{"compound": "CaGa2B2O7", "space_group": "#155", "method": "HSE06", "theoretical band gap [eV]": 5.76}